Relaxed structures from a DFT study of the reaction Si-H* + Sb(OEt)3 → Si-Sb(OEt)2* + EtOH (ligand exchange on a hydrogen-ended surface) on Si(100)-(2×1), with one H on each dimer atom

They can include metastable forms and reference structures, such as a clean host or a free molecule. Learned potentials proposed many of the starting structures, and made any amorphous part.

A slab (C6H39O3SbSi56), relaxed in r2SCAN+rVV10 with the first 32 atoms held:
105
Lattice="10.8715 0 0 0 10.8715 0 0 0 30" pbc="T T F"
H 0.806 0.806 6.005
H 6.239 0.804 6
H 1.912 1.912 6.005
H 7.35 1.914 6
H 3.524 3.524 6.005
H 8.957 3.522 6
H 4.63 4.63 6.005
H 10.068 4.632 6
H 0.804 6.239 6
H 6.242 6.242 6.005
H 7.348 7.348 6.005
H 1.914 7.35 6
H 3.522 8.957 6
H 8.959 8.959 6.005
H 4.632 10.068 6
H 10.066 10.066 6.005
Si 0 0 6.928
Si 5.436 0 6.928
Si 2.718 2.718 6.928
Si 8.154 2.718 6.928
Si 0 5.436 6.928
Si 5.436 5.436 6.928
Si 2.718 8.154 6.928
Si 8.154 8.154 6.928
Si 4.077 1.359 8.287
Si 9.513 1.359 8.287
Si 1.359 4.077 8.287
Si 6.795 4.077 8.287
Si 4.077 6.795 8.287
Si 9.513 6.795 8.287
Si 1.359 9.513 8.287
Si 6.795 9.513 8.287
Si 8.129 0.023 9.644
Si 5.46 2.693 9.644
Si 10.847 2.742 9.642
Si 8.175 5.414 9.644
Si 2.695 5.458 9.643
Si 0.021 8.131 9.643
Si 5.414 8.178 9.643
Si 2.744 10.849 9.642
Si 1.36 1.36 10.913
Si 4.077 4.074 10.917
Si 6.796 6.797 10.92
Si 9.509 9.511 10.918
Si 6.794 1.358 11.088
Si 9.508 4.075 11.082
Si 1.357 6.794 11.081
Si 4.084 9.518 11.083
Si 0.001 0 12.224
Si 2.717 2.715 12.233
Si 5.437 5.434 12.231
Si 8.151 8.157 12.243
Si 5.439 0.003 12.498
Si 8.151 2.717 12.489
Si 10.865 5.433 12.479
Si 2.721 8.158 12.471
Si 9.597 1.285 13.722
Si 3.994 1.434 13.735
Si 1.428 4 13.717
Si 6.716 4.155 13.732
Si 4.152 6.725 13.71
Si 9.435 6.865 13.727
Si 6.873 9.438 13.749
Si 1.291 9.591 13.708
Si 2.207 0.498 14.95
Si 0.514 2.208 14.943
Si 4.897 3.253 14.928
Si 3.203 4.951 14.929
Si 10.393 8.645 14.934
Si 8.7 10.349 14.934
Si 7.643 5.944 14.953
Si 5.931 7.642 14.95
H 2.566 0.103 16.341
H 0.137 2.589 16.334
H 5.228 2.917 16.343
H 2.838 5.32 16.329
H 8.025 5.565 16.346
H 5.527 8.006 16.34
H 10.773 8.283 16.332
H 8.391 10.717 16.352
H 7.975 2.36 16.599
Sb 5.755 0.319 17.337
H 8.021 8.351 17.37
C 7.702 2.576 17.646
H 7.01 3.427 17.625
H 9.437 3.799 18.006
O 4.162 0.981 18.243
O 7.076 1.456 18.253
C 8.937 2.932 18.442
C 7.847 8.146 18.431
H 9.639 2.096 18.453
H 7.128 7.328 18.503
O 6.048 9.77 18.651
H 8.793 7.82 18.869
C 7.33 9.382 19.139
H 8.043 10.207 19.052
H 8.665 3.169 19.471
C 4.116 1.071 19.671
H 2.163 0.174 19.774
H 3.79 2.087 19.916
H 3.507 9.911 19.995
H 5.112 0.928 20.103
C 3.15 0.045 20.22
H 7.205 9.176 20.208
H 3.056 0.148 21.304

A slab (C6H39O3SbSi56), relaxed in r2SCAN+rVV10 with the first 32 atoms held:
105
Lattice="10.8715 0 0 0 10.8715 0 0 0 30" pbc="T T F"
H 0.806 0.806 6.005
H 6.239 0.804 6
H 1.912 1.912 6.005
H 7.35 1.914 6
H 3.524 3.524 6.005
H 8.957 3.522 6
H 4.63 4.63 6.005
H 10.068 4.632 6
H 0.804 6.239 6
H 6.242 6.242 6.005
H 7.348 7.348 6.005
H 1.914 7.35 6
H 3.522 8.957 6
H 8.959 8.959 6.005
H 4.632 10.068 6
H 10.066 10.066 6.005
Si 0 0 6.928
Si 5.436 0 6.928
Si 2.718 2.718 6.928
Si 8.154 2.718 6.928
Si 0 5.436 6.928
Si 5.436 5.436 6.928
Si 2.718 8.154 6.928
Si 8.154 8.154 6.928
Si 4.077 1.359 8.287
Si 9.513 1.359 8.287
Si 1.359 4.077 8.287
Si 6.795 4.077 8.287
Si 4.077 6.795 8.287
Si 9.513 6.795 8.287
Si 1.359 9.513 8.287
Si 6.795 9.513 8.287
Si 8.129 0.024 9.644
Si 5.459 2.694 9.645
Si 10.848 2.741 9.642
Si 8.176 5.412 9.643
Si 2.695 5.458 9.643
Si 0.022 8.131 9.643
Si 5.414 8.177 9.643
Si 2.743 10.849 9.642
Si 1.361 1.359 10.913
Si 4.078 4.077 10.92
Si 6.795 6.794 10.918
Si 9.509 9.512 10.918
Si 6.795 1.359 11.088
Si 9.507 4.073 11.082
Si 1.357 6.793 11.081
Si 4.084 9.518 11.082
Si -0.001 0.003 12.225
Si 2.717 2.717 12.233
Si 5.439 5.435 12.235
Si 8.15 8.153 12.237
Si 5.441 0.001 12.494
Si 8.151 2.716 12.492
Si 10.865 5.431 12.478
Si 2.724 8.155 12.47
Si 9.592 1.28 13.726
Si 4.001 1.438 13.731
Si 1.426 3.999 13.719
Si 6.72 4.157 13.737
Si 4.155 6.728 13.716
Si 9.434 6.862 13.722
Si 6.874 9.435 13.74
Si 1.286 9.584 13.704
Si 2.203 0.501 14.926
Si 0.507 2.208 14.945
Si 4.901 3.256 14.934
Si 3.203 4.952 14.928
Si 10.385 8.642 14.928
Si 8.693 10.343 14.933
Si 7.643 5.95 14.954
Si 5.936 7.648 14.955
H 2.57 0.101 16.318
H 0.146 2.576 16.346
H 2.834 5.324 16.327
H 5.548 8.013 16.349
H 10.768 8.274 16.324
H 8.378 10.698 16.342
H 5.235 2.925 16.352
H 8.019 5.581 16.351
Sb 5.817 0.374 17.388
H 8.974 3.632 17.522
O 7.299 1.625 17.658
H 6.545 3.502 18.135
H 2.858 1.362 18.228
H 3.327 9.773 18.386
O 6.608 9.757 18.382
C 7.27 2.768 18.511
C 8.661 3.362 18.532
H 9.151 10.686 18.721
O 4.824 1.186 18.882
H 9.379 2.643 18.93
H 9.068 8.927 18.922
C 3.432 0.956 19.072
H 8.684 4.26 19.153
C 3.097 10.364 19.278
C 8.813 9.885 19.38
H 6.95 2.489 19.519
H 2.032 10.24 19.49
C 7.317 9.978 19.602
H 7.051 0.078 20.038
H 3.15 1.534 19.958
H 3.672 9.953 20.11
H 6.985 9.208 20.307
H 9.346 9.966 20.331

A slab (C6H39O3SbSi56), relaxed in r2SCAN+rVV10 with the first 32 atoms held:
105
Lattice="10.8715 0 0 0 10.8715 0 0 0 30" pbc="T T F"
H 0.806 0.806 6.005
H 6.239 0.804 6
H 1.912 1.912 6.005
H 7.35 1.914 6
H 3.524 3.524 6.005
H 8.957 3.522 6
H 4.63 4.63 6.005
H 10.068 4.632 6
H 0.804 6.239 6
H 6.242 6.242 6.005
H 7.348 7.348 6.005
H 1.914 7.35 6
H 3.522 8.957 6
H 8.959 8.959 6.005
H 4.632 10.068 6
H 10.066 10.066 6.005
Si 0 0 6.928
Si 5.436 0 6.928
Si 2.718 2.718 6.928
Si 8.154 2.718 6.928
Si 0 5.436 6.928
Si 5.436 5.436 6.928
Si 2.718 8.154 6.928
Si 8.154 8.154 6.928
Si 4.077 1.359 8.287
Si 9.513 1.359 8.287
Si 1.359 4.077 8.287
Si 6.795 4.077 8.287
Si 4.077 6.795 8.287
Si 9.513 6.795 8.287
Si 1.359 9.513 8.287
Si 6.795 9.513 8.287
Si 8.13 0.023 9.645
Si 5.459 2.692 9.643
Si 10.847 2.741 9.642
Si 8.176 5.414 9.643
Si 2.695 5.459 9.643
Si 0.021 8.131 9.644
Si 5.414 8.177 9.643
Si 2.744 10.848 9.642
Si 1.36 1.359 10.912
Si 4.077 4.075 10.916
Si 6.796 6.797 10.919
Si 9.51 9.511 10.92
Si 6.794 1.357 11.087
Si 9.509 4.075 11.082
Si 1.358 6.795 11.082
Si 4.082 9.516 11.084
Si 0.003 0 12.227
Si 2.715 2.718 12.231
Si 5.439 5.432 12.228
Si 8.149 8.157 12.243
Si 8.151 2.716 12.485
Si 10.867 5.435 12.48
Si 2.722 8.156 12.477
Si 5.439 10.87 12.495
Si 9.592 1.281 13.717
Si 3.998 1.439 13.726
Si 1.429 4.002 13.719
Si 6.719 4.153 13.728
Si 4.156 6.72 13.711
Si 9.435 6.867 13.725
Si 6.87 9.435 13.75
Si 1.288 9.589 13.718
Si 2.202 0.514 14.938
Si 0.5 2.216 14.942
Si 4.911 3.244 14.932
Si 3.213 4.943 14.931
Si 7.647 5.939 14.95
Si 10.38 8.65 14.939
Si 8.688 10.357 14.939
Si 5.936 7.633 14.953
H 2.574 0.134 16.336
H 0.122 2.59 16.337
H 5.269 2.89 16.334
H 2.842 5.32 16.328
H 8.035 5.56 16.34
H 5.53 7.977 16.345
H 10.763 8.281 16.335
H 8.371 10.747 16.344
Sb 5.741 0.143 17.401
O 6.997 1.527 17.966
H 6.722 4.157 18.238
O 6.546 9.439 18.254
H 2.726 10.404 18.619
H 5.205 3.429 18.802
O 4.516 0.553 18.885
H 9.07 8.891 18.889
C 6.26 3.577 19.039
H 8.859 10.645 19.002
C 6.959 2.244 19.201
H 4.034 9.447 19.334
C 3.573 10.443 19.316
H 8.002 2.391 19.501
C 8.621 9.692 19.478
C 7.12 9.5 19.558
H 6.462 1.657 19.979
H 6.326 4.154 19.965
H 6.881 8.553 20.053
H 6.658 10.299 20.151
H 9.064 9.679 20.477
H 2.643 0.944 20.685
C 3.092 10.822 20.7
H 2.346 10.107 21.054
H 3.926 10.832 21.404

A slab (C6H39O3SbSi56), relaxed in r2SCAN+rVV10 with the first 32 atoms held:
105
Lattice="10.8715 0 0 0 10.8715 0 0 0 30" pbc="T T F"
H 0.806 0.806 6.006
H 6.239 0.804 6
H 1.912 1.912 6.006
H 7.35 1.914 6
H 3.524 3.524 6.006
H 8.957 3.522 6
H 4.63 4.63 6.006
H 10.068 4.632 6
H 0.804 6.239 6
H 6.242 6.242 6.006
H 7.348 7.348 6.006
H 1.914 7.35 6
H 3.522 8.957 6
H 8.959 8.959 6.006
H 4.632 10.068 6
H 10.066 10.066 6.006
Si 0 0 6.928
Si 5.436 0 6.928
Si 2.718 2.718 6.928
Si 8.154 2.718 6.928
Si 0 5.436 6.928
Si 5.436 5.436 6.928
Si 2.718 8.154 6.928
Si 8.154 8.154 6.928
Si 4.077 1.359 8.287
Si 9.513 1.359 8.287
Si 1.359 4.077 8.287
Si 6.795 4.077 8.287
Si 4.077 6.795 8.287
Si 9.513 6.795 8.287
Si 1.359 9.513 8.287
Si 6.795 9.513 8.287
Si 8.129 0.023 9.643
Si 5.459 2.693 9.643
Si 10.849 2.741 9.644
Si 8.177 5.415 9.644
Si 2.695 5.459 9.643
Si 0.023 8.131 9.643
Si 5.412 8.179 9.644
Si 2.743 10.849 9.644
Si 1.362 1.361 10.918
Si 4.076 4.074 10.916
Si 6.795 6.798 10.919
Si 9.511 9.512 10.916
Si 6.79 1.354 11.085
Si 9.512 4.077 11.082
Si 1.362 6.797 11.082
Si 4.079 9.516 11.088
Si 0.001 0 12.226
Si 2.72 2.718 12.238
Si 5.436 5.433 12.227
Si 8.152 8.157 12.237
Si 5.434 -0.001 12.499
Si 8.15 2.714 12.476
Si 0.003 5.438 12.478
Si 2.72 8.156 12.485
Si 9.586 1.282 13.712
Si 4 1.44 13.74
Si 1.435 4.007 13.723
Si 6.717 4.147 13.716
Si 4.154 6.715 13.72
Si 9.442 6.871 13.718
Si 6.874 9.437 13.743
Si 1.28 9.589 13.723
Si 2.185 0.523 14.934
Si 0.489 2.224 14.935
Si 3.223 4.934 14.945
Si 7.665 5.922 14.933
Si 5.962 7.615 14.928
Si 10.365 8.659 14.942
Si 8.674 10.37 14.948
Si 4.93 3.235 14.953
H 2.521 0.156 16.343
H 0.114 2.593 16.333
H 5.311 2.876 16.35
H 2.844 5.321 16.339
H 8.035 5.549 16.33
H 5.597 7.935 16.339
H 10.742 8.275 16.334
H 8.326 10.767 16.342
H 2.986 8.611 16.729
Sb 5.287 10.605 17.311
C 3.191 8.549 17.812
H 3.859 7.691 17.962
H 1.401 7.433 18.248
O 6.74 9.637 18.199
O 3.809 9.74 18.283
H 1.224 9.19 18.398
O 5.251 1.286 18.49
H 2.511 1.354 18.53
H 3.211 2.983 18.625
C 1.899 8.35 18.57
C 3.05 2.052 19.174
H 7.83 7.64 19.536
C 4.374 1.457 19.604
H 2.096 8.282 19.641
H 8.89 9.054 19.616
C 6.789 9.521 19.62
H 2.423 2.267 20.043
C 7.955 8.628 19.983
H 5.848 9.099 19.996
H 4.212 0.507 20.123
H 6.909 10.515 20.069
H 4.893 2.133 20.291
H 8.026 8.513 21.066

A slab (C4H33O2SbSi56), relaxed in r2SCAN+rVV10 with the first 32 atoms held:
96
Lattice="10.8715 0 0 0 10.8715 0 0 0 30" pbc="T T F"
H 0.806 0.806 6.005
H 6.239 0.804 6
H 1.912 1.912 6.005
H 7.35 1.914 6
H 3.524 3.524 6.005
H 8.957 3.522 6
H 4.63 4.63 6.005
H 10.068 4.632 6
H 0.804 6.239 6
H 6.242 6.242 6.005
H 7.348 7.348 6.005
H 1.914 7.35 6
H 3.522 8.957 6
H 8.959 8.959 6.005
H 4.632 10.068 6
H 10.066 10.066 6.005
Si 0 0 6.928
Si 5.436 0 6.928
Si 2.718 2.718 6.928
Si 8.154 2.718 6.928
Si 0 5.436 6.928
Si 5.436 5.436 6.928
Si 2.718 8.154 6.928
Si 8.154 8.154 6.928
Si 4.077 1.359 8.287
Si 9.513 1.359 8.287
Si 1.359 4.077 8.287
Si 6.795 4.077 8.287
Si 4.077 6.795 8.287
Si 9.513 6.795 8.287
Si 1.359 9.513 8.287
Si 6.795 9.513 8.287
Si 8.129 0.025 9.643
Si 5.46 2.694 9.644
Si 10.85 2.74 9.644
Si 8.178 5.409 9.641
Si 2.695 5.458 9.643
Si 0.022 8.134 9.643
Si 5.412 8.178 9.642
Si 2.74 10.849 9.645
Si 1.359 1.36 10.923
Si 4.076 4.073 10.917
Si 6.794 6.79 10.91
Si 9.51 9.515 10.918
Si 6.794 1.358 11.087
Si 9.512 4.073 11.084
Si 1.359 6.796 11.08
Si 4.08 9.518 11.084
Si 10.862 0.007 12.239
Si 2.728 2.711 12.24
Si 5.434 5.436 12.228
Si 8.15 8.15 12.223
Si 5.438 0.003 12.493
Si 8.149 2.719 12.49
Si 0.001 5.434 12.477
Si 2.718 8.159 12.477
Si 9.588 1.296 13.743
Si 4.011 1.436 13.747
Si 1.44 4.005 13.715
Si 6.713 4.155 13.724
Si 4.151 6.724 13.716
Si 9.435 6.869 13.712
Si 6.878 9.436 13.715
Si 1.283 9.593 13.717
Si 2.207 0.508 14.94
Si 0.52 2.22 14.942
Si 3.222 4.94 14.936
Si 7.644 5.947 14.929
Si 5.944 7.647 14.93
Si 10.36 8.665 14.922
Si 4.924 3.241 14.951
Si 8.657 10.367 14.95
H 2.542 0.127 16.342
H 0.174 2.602 16.342
H 2.838 5.322 16.328
H 8.012 5.583 16.328
H 5.576 8.002 16.332
H 10.731 8.285 16.32
H 5.297 2.914 16.355
H 8.653 2.45 16.587
O 6.059 0.229 16.897
Sb 7.821 10.359 17.439
H 4.381 1.146 17.572
C 8.308 2.427 17.633
H 7.233 2.643 17.619
H 3.952 9.554 17.569
C 5.127 0.444 17.96
H 8.912 4.451 18.059
O 8.548 1.145 18.205
C 4.454 10.035 18.409
H 10.117 3.222 18.484
C 9.049 3.448 18.467
H 5.618 0.939 18.81
H 5.181 9.33 18.821
H 3.713 10.244 19.183
H 8.68 3.435 19.493

A slab (C4H33O2SbSi56), relaxed in r2SCAN+rVV10 with the first 32 atoms held:
96
Lattice="10.8715 0 0 0 10.8715 0 0 0 30" pbc="T T F"
H 0.806 0.806 6.005
H 6.239 0.804 6
H 1.912 1.912 6.005
H 7.35 1.914 6
H 3.524 3.524 6.005
H 8.957 3.522 6
H 4.63 4.63 6.005
H 10.068 4.632 6
H 0.804 6.239 6
H 6.242 6.242 6.005
H 7.348 7.348 6.005
H 1.914 7.35 6
H 3.522 8.957 6
H 8.959 8.959 6.005
H 4.632 10.068 6
H 10.066 10.066 6.005
Si 0 0 6.928
Si 5.436 0 6.928
Si 2.718 2.718 6.928
Si 8.154 2.718 6.928
Si 0 5.436 6.928
Si 5.436 5.436 6.928
Si 2.718 8.154 6.928
Si 8.154 8.154 6.928
Si 4.077 1.359 8.287
Si 9.513 1.359 8.287
Si 1.359 4.077 8.287
Si 6.795 4.077 8.287
Si 4.077 6.795 8.287
Si 9.513 6.795 8.287
Si 1.359 9.513 8.287
Si 6.795 9.513 8.287
Si 8.129 0.026 9.642
Si 5.461 2.694 9.644
Si 10.848 2.74 9.643
Si 8.177 5.41 9.642
Si 2.697 5.457 9.643
Si 0.023 8.134 9.644
Si 5.412 8.177 9.643
Si 2.74 10.849 9.644
Si 1.357 1.359 10.92
Si 4.078 4.074 10.918
Si 6.793 6.79 10.913
Si 9.512 9.519 10.917
Si 6.795 1.358 11.087
Si 9.509 4.072 11.084
Si 1.362 6.796 11.079
Si 4.08 9.516 11.084
Si 10.863 0.007 12.242
Si 2.722 2.713 12.234
Si 5.438 5.433 12.235
Si 8.148 8.157 12.221
Si 5.438 0.002 12.491
Si 8.15 2.716 12.495
Si 0.002 5.434 12.472
Si 2.72 8.157 12.479
Si 9.587 1.292 13.748
Si 4.005 1.435 13.734
Si 1.435 4.003 13.714
Si 6.715 4.149 13.736
Si 4.154 6.722 13.72
Si 9.44 6.874 13.699
Si 6.875 9.435 13.721
Si 1.285 9.592 13.718
Si 2.208 0.51 14.938
Si 0.519 2.218 14.947
Si 4.911 3.235 14.948
Si 3.215 4.939 14.934
Si 7.66 5.948 14.923
Si 5.954 7.639 14.931
Si 10.36 8.663 14.92
Si 8.654 10.363 14.954
H 2.554 0.135 16.339
H 2.833 5.316 16.329
H 8.069 5.608 16.317
H 5.599 7.986 16.337
H 10.732 8.276 16.317
H 7.622 2.433 16.414
H 0.185 2.595 16.35
H 5.252 2.876 16.351
O 6.112 0.218 16.974
H 9.034 3.254 17.099
C 8.156 2.649 17.35
H 4.005 9.465 17.403
Sb 7.951 10.541 17.483
H 4.41 1.05 17.703
H 6.939 4.354 17.87
C 5.148 0.309 18.028
O 8.627 1.452 17.963
C 7.256 3.404 18.306
C 4.474 9.854 18.307
H 6.363 2.823 18.538
H 5.197 9.115 18.662
H 5.608 0.698 18.947
H 3.705 9.973 19.073
H 7.788 3.61 19.236

A slab (C4H33O2SbSi56), relaxed in r2SCAN+rVV10 with the first 32 atoms held:
96
Lattice="10.8715 0 0 0 10.8715 0 0 0 30" pbc="T T F"
H 0.806 0.806 6.005
H 6.239 0.804 6
H 1.912 1.912 6.005
H 7.35 1.914 6
H 3.524 3.524 6.005
H 8.957 3.522 6
H 4.63 4.63 6.005
H 10.068 4.632 6
H 0.804 6.239 6
H 6.242 6.242 6.005
H 7.348 7.348 6.005
H 1.914 7.35 6
H 3.522 8.957 6
H 8.959 8.959 6.005
H 4.632 10.068 6
H 10.066 10.066 6.005
Si 0 0 6.928
Si 5.436 0 6.928
Si 2.718 2.718 6.928
Si 8.154 2.718 6.928
Si 0 5.436 6.928
Si 5.436 5.436 6.928
Si 2.718 8.154 6.928
Si 8.154 8.154 6.928
Si 4.077 1.359 8.287
Si 9.513 1.359 8.287
Si 1.359 4.077 8.287
Si 6.795 4.077 8.287
Si 4.077 6.795 8.287
Si 9.513 6.795 8.287
Si 1.359 9.513 8.287
Si 6.795 9.513 8.287
Si 8.13 0.023 9.645
Si 5.459 2.694 9.642
Si 10.849 2.741 9.643
Si 8.176 5.413 9.644
Si 2.693 5.46 9.644
Si 0.021 8.132 9.644
Si 5.413 8.177 9.643
Si 2.744 10.847 9.641
Si 1.364 1.359 10.911
Si 4.077 4.076 10.915
Si 6.795 6.796 10.919
Si 9.512 9.514 10.921
Si 6.791 1.358 11.086
Si 9.512 4.076 11.083
Si 1.356 6.798 11.084
Si 4.078 9.512 11.085
Si 2.719 2.718 12.23
Si 5.436 5.434 12.231
Si 8.149 8.159 12.239
Si 0.012 10.87 12.227
Si 5.429 0.003 12.49
Si 8.153 2.715 12.484
Si 10.866 5.439 12.482
Si 2.718 8.156 12.485
Si 9.59 1.27 13.71
Si 3.988 1.433 13.733
Si 1.428 3.998 13.715
Si 6.717 4.151 13.725
Si 4.148 6.712 13.721
Si 9.434 6.876 13.727
Si 6.859 9.437 13.735
Si 1.287 9.594 13.73
Si 0.494 2.218 14.94
Si 4.924 3.224 14.943
Si 3.216 4.924 14.941
Si 7.642 5.943 14.943
Si 5.93 7.641 14.947
Si 10.378 8.657 14.946
Si 8.665 10.351 14.941
Si 2.197 0.514 14.964
H 0.103 2.646 16.314
H 5.303 2.848 16.339
H 2.839 5.301 16.336
H 8.021 5.557 16.336
H 5.54 8.021 16.337
H 10.773 8.246 16.321
H 2.583 0.143 16.358
H 8.037 8.226 17.07
Sb 8.423 0.467 17.36
O 10.34 10.833 17.522
C 8.16 8.485 18.135
H 1.435 1.631 18.325
H 9.231 8.412 18.356
O 7.697 9.81 18.367
H 6.304 7.585 18.747
C 0.09 0.019 18.806
H 0.869 10.121 18.8
H 7.71 6.51 18.852
C 7.365 7.535 18.999
C 0.695 1.379 19.086
H 10.797 2.154 19.085
H 10.247 10.618 19.595
H 1.184 1.387 20.063
H 7.481 7.794 20.052

A slab (C4H33O2SbSi56), relaxed in r2SCAN+rVV10 with the first 32 atoms held:
96
Lattice="10.8715 0 0 0 10.8715 0 0 0 30" pbc="T T F"
H 0.806 0.806 6.006
H 6.239 0.804 6
H 1.912 1.912 6.006
H 7.35 1.914 6
H 3.524 3.524 6.006
H 8.957 3.522 6
H 4.63 4.63 6.006
H 10.068 4.632 6
H 0.804 6.239 6
H 6.242 6.242 6.006
H 7.348 7.348 6.006
H 1.914 7.35 6
H 3.522 8.957 6
H 8.959 8.959 6.006
H 4.632 10.068 6
H 10.066 10.066 6.006
Si 0 0 6.928
Si 5.436 0 6.928
Si 2.718 2.718 6.928
Si 8.154 2.718 6.928
Si 0 5.436 6.928
Si 5.436 5.436 6.928
Si 2.718 8.154 6.928
Si 8.154 8.154 6.928
Si 4.077 1.359 8.287
Si 9.513 1.359 8.287
Si 1.359 4.077 8.287
Si 6.795 4.077 8.287
Si 4.077 6.795 8.287
Si 9.513 6.795 8.287
Si 1.359 9.513 8.287
Si 6.795 9.513 8.287
Si 8.128 0.026 9.643
Si 5.459 2.694 9.644
Si 10.849 2.741 9.644
Si 8.177 5.413 9.642
Si 2.697 5.457 9.644
Si 0.022 8.132 9.643
Si 5.413 8.177 9.645
Si 2.742 10.849 9.642
Si 1.364 1.361 10.916
Si 4.079 4.074 10.921
Si 6.794 6.791 10.918
Si 9.509 9.515 10.915
Si 6.794 1.36 11.086
Si 9.509 4.076 11.083
Si 1.36 6.795 11.08
Si 4.079 9.517 11.084
Si 10.868 0.006 12.226
Si 2.724 2.713 12.239
Si 5.442 5.428 12.239
Si 8.146 8.16 12.23
Si 5.434 0.005 12.491
Si 8.148 2.721 12.489
Si -0.001 5.436 12.478
Si 2.719 8.154 12.478
Si 9.593 1.296 13.718
Si 4.008 1.436 13.742
Si 1.435 4.004 13.719
Si 6.718 4.146 13.745
Si 4.153 6.719 13.717
Si 9.434 6.875 13.711
Si 6.86 9.437 13.728
Si 1.282 9.591 13.711
Si 2.203 0.508 14.93
Si 0.511 2.212 14.936
Si 3.22 4.935 14.936
Si 7.648 5.952 14.931
Si 5.941 7.642 14.941
Si 10.364 8.664 14.929
Si 8.667 10.369 14.911
Si 4.92 3.232 14.959
H 2.533 0.123 16.334
H 0.161 2.569 16.34
H 2.837 5.319 16.329
H 8.039 5.623 16.333
H 5.567 7.966 16.348
H 10.733 8.293 16.33
H 5.261 2.881 16.363
O 7.97 2.106 16.828
O 5.978 10.771 16.791
Sb 7.878 0.185 17.295
H 4.25 9.854 17.32
H 7.096 3.826 17.486
H 9.582 4.137 17.496
C 5.059 10.398 17.817
H 4.039 1.422 17.86
C 7.764 3.052 17.878
C 9.071 3.661 18.334
H 5.524 9.697 18.525
C 4.509 0.728 18.556
H 7.245 2.591 18.732
H 9.733 2.895 18.746
H 5.307 1.26 19.083
H 8.893 4.415 19.104
H 3.766 0.417 19.294

A slab (C4H33O2SbSi56), relaxed in r2SCAN+rVV10 with the first 32 atoms held:
96
Lattice="10.8715 0 0 0 10.8715 0 0 0 30" pbc="T T F"
H 0.806 0.806 6.006
H 6.239 0.804 6
H 1.912 1.912 6.006
H 7.35 1.914 6
H 3.524 3.524 6.006
H 8.957 3.522 6
H 4.63 4.63 6.006
H 10.068 4.632 6
H 0.804 6.239 6
H 6.242 6.242 6.006
H 7.348 7.348 6.006
H 1.914 7.35 6
H 3.522 8.957 6
H 8.959 8.959 6.006
H 4.632 10.068 6
H 10.066 10.066 6.006
Si 0 0 6.928
Si 5.436 0 6.928
Si 2.718 2.718 6.928
Si 8.154 2.718 6.928
Si 0 5.436 6.928
Si 5.436 5.436 6.928
Si 2.718 8.154 6.928
Si 8.154 8.154 6.928
Si 4.077 1.359 8.287
Si 9.513 1.359 8.287
Si 1.359 4.077 8.287
Si 6.795 4.077 8.287
Si 4.077 6.795 8.287
Si 9.513 6.795 8.287
Si 1.359 9.513 8.287
Si 6.795 9.513 8.287
Si 8.131 0.023 9.645
Si 5.459 2.695 9.643
Si 10.849 2.742 9.644
Si 8.177 5.412 9.643
Si 2.693 5.461 9.644
Si 0.022 8.132 9.644
Si 5.414 8.176 9.644
Si 2.743 10.848 9.641
Si 1.364 1.36 10.913
Si 4.077 4.077 10.915
Si 6.796 6.794 10.918
Si 9.512 9.514 10.921
Si 6.794 1.36 11.084
Si 9.512 4.079 11.086
Si 1.355 6.797 11.086
Si 4.076 9.512 11.083
Si 0.008 0.001 12.229
Si 2.718 2.72 12.231
Si 5.435 5.434 12.231
Si 8.152 8.154 12.236
Si 5.43 0.004 12.484
Si 8.154 2.718 12.485
Si 10.867 5.44 12.49
Si 2.715 8.156 12.485
Si 9.591 1.277 13.716
Si 3.993 1.436 13.728
Si 1.43 3.996 13.722
Si 6.717 4.153 13.726
Si 4.148 6.714 13.719
Si 9.433 6.879 13.736
Si 6.86 9.435 13.721
Si 1.284 9.595 13.728
Si 4.926 3.225 14.945
Si 3.22 4.925 14.94
Si 7.637 5.947 14.946
Si 5.927 7.648 14.943
Si 8.655 10.358 14.934
Si 2.206 0.511 14.955
Si 0.501 2.213 14.951
Si 10.371 8.668 14.954
H 2.604 0.127 16.34
H 0.124 2.628 16.334
H 5.301 2.85 16.342
H 2.845 5.304 16.336
H 8.01 5.562 16.34
H 5.534 8.032 16.33
H 10.76 8.285 16.341
H 8.005 8.2 17.051
Sb 8.099 0.5 17.281
O 10.01 0.216 17.727
C 8.034 8.534 18.101
O 7.386 9.796 18.225
H 9.093 8.619 18.375
H 1.451 1.315 18.455
H 6.28 7.437 18.692
H 1.469 10.447 18.771
H 7.803 6.556 18.906
C 7.326 7.535 18.986
C 1.063 0.531 19.107
C 10.424 0.507 19.063
H 10.019 1.474 19.393
H 10.034 10.611 19.745
H 7.362 7.856 20.028
H 1.412 0.719 20.124
